1. tetragonal Hf5Co4Pt (P4/mmm, #123): r²SCAN mean Bader charge (Hf) 1.44 e, mean Bader charge (Co) -1.35 e, mean Bader charge (Pt) -1.81 e
2. tetragonal Li2SrGeS4 (I-42m, #121): r²SCAN mean Bader charge (Li) 0.89 e, mean Bader charge (Sr) 1.58 e, mean Bader charge (Ge) 1.46 e, mean Bader charge (S) -1.20 e
3. C12H8O4Pb (C2/c): r²SCAN+rVV10 mean Bader charge (Pb) 1.45 e, mean Bader charge (H) 0.08 e, mean Bader charge (C) 0.24 e, mean Bader charge (O) -1.25 e
4. orthorhombic Mg6AgZn5 (Cmmm, #65): r²SCAN mean Bader charge (Mg) 1.55 e, mean Bader charge (Ag) -1.77 e, mean Bader charge (Zn) -1.50 e
5. orthorhombic SiO2 (silica) (Ibam, #72): r²SCAN mean Bader charge (Si) 3.37 e, mean Bader charge (O) -1.68 e
6. PrMgNi4H4 (Pmn21): r²SCAN mean Bader charge (Pr) 1.57 e, mean Bader charge (Mg) 1.58 e, mean Bader charge (Ni) -0.32 e, mean Bader charge (H) -0.47 e
7. orthorhombic ErPdAs (Pnma, #62): r²SCAN mean Bader charge (Er) 1.66 e, mean Bader charge (Pd) -0.55 e, mean Bader charge (As) -1.11 e
8. monoclinic Pd2Zn5 (C2/c, #15): r²SCAN mean Bader charge (Pd) -0.61 e, mean Bader charge (Zn) 0.24 e
9. monoclinic Cs3Ce2PuTe6 (C2/m, #12): r²SCAN+rVV10 mean Bader charge (Cs) 0.76 e, mean Bader charge (Ce) 1.72 e, mean Bader charge (Pu) 1.64 e, mean Bader charge (Te) -1.23 e
10. Pd13Sn2 (P-1): r²SCAN mean Bader charge (Pd) -0.14 e, mean Bader charge (Sn) 0.92 e
11. trigonal V3GaCN (P-3m1, #164): r²SCAN mean Bader charge (V) 1.35 e, mean Bader charge (Ga) -0.64 e, mean Bader charge (C) -1.70 e, mean Bader charge (N) -1.71 e
12. Zr5Co4 (C2/m): r²SCAN mean Bader charge (Zr) 1.23 e, mean Bader charge (Co) -1.54 e